DFT results

trigonal Al1 As1 Ga1 N1 (11-20) (#156), 5.4 Å thick film by DFT (PBEsol) (remark: doubtful: it includes the strain energy of another functional's geometry) => specific surface energy 0.54 J m⁻²
cubic Pt1 Si1 Zr1 (110) (#216), 8.6 Å thick film by PET-OMat-S+D3(BJ) (machine-learned potential) => specific surface energy 2.39 J m⁻²
rhombohedral C2 Ge3 Si3 Sn2 (11-20) (#160), 3.7 Å thick film by r2SCAN meta-GGA => specific surface energy 0.53 J m⁻²
rock-salt lithium hydride (110), 7.0 Å thick film by DFT (PBEsol) => specific surface energy 0.82 J m⁻²
orthorhombic N3 Nb1 Ti2 (001) (#71), 4.6 Å thick film by MACE-MPA-0 (machine-learned potential) => specific surface energy 2.58 J m⁻²
YScN2 (C2/m), (010) surface, 5.0 Å film by DFT (PBE) => specific surface energy 2.52 J m⁻²
orthorhombic C1 Nb2 Te1 (100) (#44), 8.0 Å thick film by PET-OMAD-S (machine-learned potential) => specific surface energy 1.18 J m⁻²
hexagonal Li1 S2 Sc1 (11-20) (#187), 8.7 Å thick film by r2SCAN meta-GGA (remark: doubtful: it includes the strain energy of another functional's geometry) => specific surface energy 0.42 J m⁻²
ferroelectric orthorhombic hafnia (100), 7.9 Å thick film by PET-OMAD-S (machine-learned potential) (remark: doubtful: the cells may differ in a second way, such as a distortion that only some of them made, so their differences needn't come from the stated change) => specific surface energy 1.43 J m⁻²
orthorhombic calcium chloride (010) (#58), 13.0 Å thick film by PET-OMat-S (machine-learned potential) => specific surface energy 0.24 J m⁻²
trigonal C2 Cr1 Mo1 (10-10) (#164), 4.9 Å thick film by r2SCAN meta-GGA (remark: doubtful: it includes the strain energy of another functional's geometry) => specific surface energy 2.36 J m⁻²
wurtzite magnesium telluride (11-20), 9.1 Å thick film by r2SCAN meta-GGA => specific surface energy 0.35 J m⁻²
GaB2N3 (Imm2), (100) surface, 6.8 Å film by rSCAN (remark: doubtful: it includes the strain energy of another functional's geometry) => specific surface energy 1.69 J m⁻²
trigonal Hg1 S4 Zn3 (11-20) (#156), 9.6 Å thick film by DFT (PBEsol) => specific surface energy 0.33 J m⁻²
In4GaAs5 (R3m), (11-20) surface, 8.5 Å film by SevenNet-l3i5 (machine-learned potential) => specific surface energy 0.41 J m⁻²
orthorhombic B1 Co1 Ni1 (010) (#46), 9.8 Å thick film by SevenNet-l3i5 (machine-learned potential) => specific surface energy 3.07 J m⁻²
MnAu2Al (Fm-3m), (110) surface, 4.5 Å film by DFT (PBE) => specific surface energy 0.93 J m⁻²
trigonal Al1 N3 Sc1 Y1 (11-20) (#156), 4.8 Å thick film by DFT-LDA (remark: doubtful: it includes the strain energy of another functional's geometry) => specific surface energy 2.78 J m⁻²
tetragonal Al4 Cu1 Ir1 (100) (#97), 9.1 Å thick film by DFT (PBE) => specific surface energy 1.44 J m⁻²
corundum-type indium(III) oxide (0001) (#167), 7.2 Å thick film by PBEsol+D3(BJ) => specific surface energy 1.51 J m⁻²
rhombohedral Hg5 S1 Se2 Te2 (11-20) (#160), 9.0 Å thick film by DFT (PBE) => specific surface energy 0.06 J m⁻²
CoNiB2 (P21/m), (100) surface, 3.7 Å film by DFT (PBEsol) => specific surface energy 2.88 J m⁻²
Pt2InAs (Pmn21), (100) surface, 7.4 Å film by PET-OMAD-S (machine-learned potential) => specific surface energy 1.17 J m⁻²
trigonal C2 Ge1 Sn3 (11-20) (#156), 7.5 Å thick film by DFT (PBEsol) => specific surface energy 0.88 J m⁻²
L12 Ni3Pt (111) (#221), 6.2 Å thick film by PET-OMat-S (machine-learned potential) => specific surface energy 1.85 J m⁻²
tetragonal Ca1 Ni2 P2 (100) (#139), 7.7 Å thick film by r2SCAN meta-GGA (remark: doubtful: it includes the strain energy of another functional's geometry) => specific surface energy 1.30 J m⁻²
orthorhombic In2 S1 Se1 (100) (#31), 6.0 Å thick film by MACE-MPA-0+D3(BJ) (machine-learned potential) => specific surface energy 0.71 J m⁻²
B20 nickel monosilicide (001), 6.7 Å thick film by vdW-DF2 (remark: doubtful: it includes the strain energy of another functional's geometry) => specific surface energy 0.33 J m⁻²
rhombohedral Co1 Cu1 Si4 (11-20) (#166), 5.8 Å thick film by DFT (PBE) (remark: doubtful: it includes the strain energy of another functional's geometry) => specific surface energy 1.18 J m⁻²
orthorhombic Mg1 S4 Zn3 (100) (#31), 5.7 Å thick film by SevenNet-0 (machine-learned potential) => specific surface energy 0.48 J m⁻²
monoclinic Bi1 Sb1 Se4 Tl2 (010) (#12), 4.2 Å thick film by DFT-LDA (remark: doubtful: it includes the strain energy of another functional's geometry) => specific surface energy 0.33 J m⁻²
B2 cobalt aluminide (110) (#221), 9.9 Å thick film by DFT-LDA => specific surface energy 2.54 J m⁻²